With r2SCAN meta-GGA, we obtain for Ca₂Zn₄GaGe₃ (P4̄m2) a main component V_zz of the EFG tensor at Ca of 1.08 ×10²¹ V/m², a η_Q(Ca) of 0.42, an absolute value of the nuclear quadrupole coupling constant of calcium of 1.06 MHz, a maximum calcium nuclear quadrupole resonance (NQR) frequency of 0.223 MHz, a main component V_zz of the EFG tensor at Ga of -9.10 ×10²¹ V/m² and a η_Q(Ga) of 0.00.
Calculations on ZnTaO₃F (P1̄) with r2SCAN meta-GGA yield a main component V_zz of the EFG tensor at Zn of -10.7 ×10²¹ V/m², a η_Q(Zn) of 0.31, an absolute value of the nuclear quadrupole coupling constant of zinc of 31.4 MHz, a maximum zinc nuclear quadrupole resonance (NQR) frequency of 9.26 MHz, a main component V_zz of the EFG tensor at Ta of 12.2 ×10²¹ V/m² and a η_Q(Ta) of 0.42.
With r2SCAN meta-GGA, we obtain for VNi₅Rh₆ (Immm) a main component V_zz of the EFG tensor at V of 0.56 ×10²¹ V/m², a η_Q(V) of 0.05, an absolute value of the nuclear quadrupole coupling constant of vanadium of 0.710 MHz and a maximum vanadium nuclear quadrupole resonance (NQR) frequency of 0.152 MHz.
With r2SCAN meta-GGA, we obtain for CrGeAsO (Pmc2₁) a main component V_zz of the EFG tensor at Cr of -2.68 ×10²¹ V/m², a η_Q(Cr) of 0.25, an absolute value of the nuclear quadrupole coupling constant of chromium of 9.71 MHz, a maximum chromium nuclear quadrupole resonance (NQR) frequency of 4.91 MHz, a main component V_zz of the EFG tensor at Ge of 6.50 ×10²¹ V/m² and a η_Q(Ge) of 0.76.
With r2SCAN+rVV10, we obtain for Cs₂PdBrCl₅ (I4mm) a main component V_zz of the EFG tensor at Cs of -0.67 ×10²¹ V/m², a η_Q(Cs) of 0.83, an absolute value of the nuclear quadrupole coupling constant of cesium of 0.056 MHz, a maximum cesium nuclear quadrupole resonance (NQR) frequency of 0.011 MHz, a main component V_zz of the EFG tensor at Br of 60.5 ×10²¹ V/m² and a η_Q(Br) of 0.00.
With r2SCAN+rVV10, we obtain for RbBaInBr₆ (P3̄1c) a main component V_zz of the EFG tensor at Rb of 0.96 ×10²¹ V/m², a η_Q(Rb) of 0.00, an absolute value of the nuclear quadrupole coupling constant of rubidium of 3.10 MHz, a maximum rubidium nuclear quadrupole resonance (NQR) frequency of 1.55 MHz, a main component V_zz of the EFG tensor at Ba of 6.40 ×10²¹ V/m² and a η_Q(Ba) of 0.00.
Calculations on RuIrTe4 (P2/m) with r2SCAN meta-GGA yield a main component V_zz of the EFG tensor at Ru of -4.89 ×10²¹ V/m², a η_Q(Ru) of 0.81, an absolute value of the nuclear quadrupole coupling constant of ruthenium of 54.3 MHz and a maximum ruthenium nuclear quadrupole resonance (NQR) frequency of 14.8 MHz.
With r2SCAN meta-GGA, we obtain for BaY2MnS5 (I4/mcm) a main component V_zz of the EFG tensor at Mn of -3.83 ×10²¹ V/m², a η_Q(Mn) of 0.00, an absolute value of the nuclear quadrupole coupling constant of manganese of 30.6 MHz and a maximum manganese nuclear quadrupole resonance (NQR) frequency of 9.17 MHz.
With r2SCAN meta-GGA, we obtain for Sr₂RhGe₂ (C2/m) a main component V_zz of the EFG tensor at Rh of -4.35 ×10²¹ V/m² and a η_Q(Rh) of 0.58.
Calculations on PaSiO4 (I41/amd) with r2SCAN meta-GGA yield a main component V_zz of the EFG tensor at Si of -1.89 ×10²¹ V/m², a η_Q(Si) of 0.00, a main component V_zz of the EFG tensor at O of 4.99 ×10²¹ V/m², a η_Q(O) of 0.32, an absolute value of the nuclear quadrupole coupling constant of oxygen of 3.09 MHz and a maximum oxygen nuclear quadrupole resonance (NQR) frequency of 0.910 MHz.
Calculations on CaLa₃Ti₄O₁₂ (Pm) with r2SCAN+U yield a main component V_zz of the EFG tensor at Ca of -2.58 ×10²¹ V/m², a η_Q(Ca) of 0.20, an absolute value of the nuclear quadrupole coupling constant of calcium of 2.55 MHz and a maximum calcium nuclear quadrupole resonance (NQR) frequency of 0.544 MHz.
Calculations on NaBeSb (P6₃/mmc) with r2SCAN meta-GGA yield a main component V_zz of the EFG tensor at Na of -0.171 ×10²¹ V/m², a η_Q(Na) of 0.00, an absolute value of the nuclear quadrupole coupling constant of sodium of 0.430 MHz, a maximum sodium nuclear quadrupole resonance (NQR) frequency of 0.215 MHz, a main component V_zz of the EFG tensor at Be of 0.87 ×10²¹ V/m² and a η_Q(Be) of 0.00.
Calculations on Ca₂RhPt₃As₄ (P4̄m2) with r2SCAN meta-GGA yield a main component V_zz of the EFG tensor at Ca of 0.41 ×10²¹ V/m², a η_Q(Ca) of 0.06, an absolute value of the nuclear quadrupole coupling constant of calcium of 0.401 MHz, a maximum calcium nuclear quadrupole resonance (NQR) frequency of 0.086 MHz, a main component V_zz of the EFG tensor at Rh of -0.57 ×10²¹ V/m² and a η_Q(Rh) of 0.00.
With r2SCAN+rVV10, we obtain for Ba₃OTe₂ (Pnma) a main component V_zz of the EFG tensor at O of 0.94 ×10²¹ V/m², a η_Q(O) of 0.62, an absolute value of the nuclear quadrupole coupling constant of oxygen of 0.585 MHz and a maximum oxygen nuclear quadrupole resonance (NQR) frequency of 0.165 MHz.
Calculations on TlAgPdBr5 (C2/c) with r2SCAN+rVV10 yield a main component V_zz of the EFG tensor at Tl of 12.4 ×10²¹ V/m², a η_Q(Tl) of 0.05, a main component V_zz of the EFG tensor at Ag of -7.09 ×10²¹ V/m² and a η_Q(Ag) of 0.12.
With r2SCAN meta-GGA, we obtain for CsTl₂BiF₆ (P2₁/c) a main component V_zz of the EFG tensor at Cs of -11.6 ×10²¹ V/m², a η_Q(Cs) of 0.28, an absolute value of the nuclear quadrupole coupling constant of cesium of 0.966 MHz, a maximum cesium nuclear quadrupole resonance (NQR) frequency of 0.205 MHz, a main component V_zz of the EFG tensor at Tl of 1.46 ×10²¹ V/m² and a η_Q(Tl) of 0.65.